Task: estimate the r2SCAN ΔSCF on r2SCAN+rVV10 geometries result for a surface Hf atom (bonded to 4 F and 4 O; 2.2 Å below the adsorbate-free surface's top heavy atom) beside intact adsorbed MeSH on fluorinated m-HfO2(-111) slab with 18.3 F atoms per nm² of surface (areal coverage of 0.76 per square nanometer) (remark: its lab check passed, but had no case like this; the surface is metastable, as it has a lower form; a bond of the surface opens; less sure for a transition metal in a compound).
Answer: core-level Hf 4f7/2 binding-energy shift (relative to the substrate's own line) 0.98 eV, initial-state part of the Hf 4f7/2 shift (relative to the substrate's own line) 0.66 eV and final-state (screening) part of the Hf 4f7/2 shift (relative to the substrate's own line) 0.32 eV

Task: estimate the r2SCAN ΔSCF on r2SCAN+rVV10 geometries result for a Hf atom (bonded to 3 N and C, and to 3 Mo of the surface) of intact adsorbed HfCp(NMe2)3 on clean Mo(110) (areal coverage of 0.89 per square nanometer) (remark: not checked against measurements; partly dissociated, with a bond stretched by over 18%; less sure for a transition metal in a compound).
Answer: core-level Hf 4f7/2 binding-energy shift (relative to Hf bonded to 3 N and 5 C in gaseous HfCp(NMe2)3, after adding the adsorbate-free surface's work function) -0.72 eV, initial-state part of the Hf 4f7/2 shift (relative to Hf bonded to 3 N and 5 C in gaseous HfCp(NMe2)3, after adding the adsorbate-free surface's work function) 1.57 eV and final-state (screening) part of the Hf 4f7/2 shift (relative to Hf bonded to 3 N and 5 C in gaseous HfCp(NMe2)3, after adding the adsorbate-free surface's work function) -2.29 eV

Task: estimate the PBEsol ΔSCF on r2SCAN+rVV10 geometries result for a Hf atom (bonded to 4 N, and to O of the surface) of intact adsorbed Hf(NEtMe)4 on (2×2)-O/Ru(0001) (0.25 ML, hcp hollow) (areal coverage of 0.57 per square nanometer) (remark: not checked against measurements; less sure for a transition metal in a compound).
Answer: core-level Hf 4f7/2 binding-energy shift (relative to Hf bonded to 4 N in gaseous Hf(NEtMe)4, after adding the adsorbate-free surface's work function) 0.80 eV

Q: What does PBEsol ΔSCF on r2SCAN+rVV10 geometries give for a Hf atom (in C6H17HfN2O; bonded to 2 N and O, and to 3 O of the surface) of the adsorbed product of the step O-Hf(NEtMe)3* + H2O → O-Hf(NEtMe)2(OH)* + HNEtMe (earlier: Hf(NEtMe)4 binds at O-H and loses NEtMe as HNEtMe) on hydroxylated monoclinic ZrO2(001) surface (7.5 bridging OH/nm²) (areal coverage of 0.93 per square nanometer) (remark: not checked against measurements; the product may have lower forms; less sure for a transition metal in a compound)?
A: The core-level Hf 4f7/2 binding-energy shift (relative to Hf bonded to 4 N in gaseous Hf(NEtMe)4) is 0.46 eV.

Task: estimate the r2SCAN ΔSCF on r2SCAN+rVV10 geometries result for a Hf atom (in a molecule with no bond to the surface; bonded to 2 Cl and 10 C) of intact adsorbed HfCp2Cl2 on β-Si3N4(0001) (6.0 NH2/nm², 6.0 NH/nm²) (areal coverage of 0.67 per square nanometer) (remark: not checked against measurements; less sure for a transition metal in a compound).
Answer: core-level Hf 4f7/2 binding-energy shift (relative to Hf bonded to 2 Cl and 10 C in gaseous HfCp2Cl2) -1.14 eV, initial-state part of the Hf 4f7/2 shift (relative to Hf bonded to 2 Cl and 10 C in gaseous HfCp2Cl2) -0.40 eV and final-state (screening) part of the Hf 4f7/2 shift (relative to Hf bonded to 2 Cl and 10 C in gaseous HfCp2Cl2) -0.74 eV

Task: estimate the PBEsol ΔSCF on r2SCAN+rVV10 geometries result for a Hf atom (bonded to 4 Cl, and to O of the surface) of intact adsorbed HfCl4 on α-quartz SiO2(10-10) (vicinal silanol density 7.6 nm⁻²) (areal coverage of 0.76 per square nanometer) (remark: not checked against measurements; less sure for a transition metal in a compound).
Answer: core-level Hf 4f7/2 binding-energy shift (relative to Hf bonded to 4 Cl in gaseous HfCl4) -1.02 eV

Task: estimate the PBEsol ΔSCF on r2SCAN+rVV10 geometries result for a Hf atom (bonded to 10 C and 2 Cl, and to 2 Co of the surface) of intact adsorbed HfCp2Cl2 on clean Co(0001) (areal coverage of 1.19 per square nanometer) (remark: not checked against measurements; less sure for a transition metal in a compound).
Answer: core-level Hf 4f7/2 binding-energy shift (relative to Hf bonded to 2 Cl and 10 C in gaseous HfCp2Cl2, after adding the adsorbate-free surface's work function) -0.66 eV

Task: estimate the HSE06 ΔSCF on r2SCAN+rVV10 geometries result for a Hf atom (bonded to 3 N and 5 C, and to O of the surface) of intact adsorbed HfCp(NMe2)3 on clean Cu2O(111) (areal coverage of 0.81 per square nanometer) (remark: not checked against measurements; another termination may be more stable; the surface is metastable, as it has a lower form; partly dissociated, with a bond stretched by over 18%; less sure, as electrons probably drifted into a level that the hole pulls down; less sure for a transition metal in a compound).
Answer: core-level Hf 4f7/2 binding-energy shift (relative to Hf bonded to 3 N and 5 C in gaseous HfCp(NMe2)3) 0.94 eV

Task: estimate the r2SCAN ΔSCF on r2SCAN+rVV10 geometries result for a Hf atom (in C7H12HfNO; bonded to O, N and 5 C, and to 3 O of the surface) of the adsorbed product of the step O-Hf(C5H5)(NMe2)2* + H2O → O-Hf(C5H5)(NMe2)(OH)* + HNMe2 (earlier: HfCp(NMe2)3 binds at O-H and loses NMe2 as HNMe2) on hydroxylated h-La2O3(0001) with 10.0 OH nm⁻² (areal coverage of 0.83 per square nanometer) (remark: not checked against measurements; one of several forms of this termination; the surface is metastable, as it has a lower form; the product may have lower forms; a little less sure, as it converged slowly; less sure for a transition metal in a compound).
Answer: core-level Hf 4f7/2 binding-energy shift (relative to Hf bonded to 3 N and 5 C in gaseous HfCp(NMe2)3) -0.71 eV and final-state (screening) part of the Hf 4f7/2 shift (relative to Hf bonded to 3 N and 5 C in gaseous HfCp(NMe2)3) -0.76 eV

Task: estimate the RPBE ΔSCF on r2SCAN+rVV10 geometries result for a Hf atom (bonded to H, 3 N and C, and to 2 Si of the surface) of intact adsorbed HfCp(NMe2)3 on bare TiSi2 (001) substrate (C54 phase) (areal coverage of 0.64 per square nanometer) (remark: not checked against measurements; the thin slab distorts; the surface is metastable, as it has a lower form; partly dissociated, with a bond stretched by over 18%; at best metastable, as a reacted form is lower; less sure for a transition metal in a compound).
Answer: core-level Hf 4f7/2 binding-energy shift (relative to Hf bonded to 3 N and 5 C in gaseous HfCp(NMe2)3, after adding the adsorbate-free surface's work function) -1.40 eV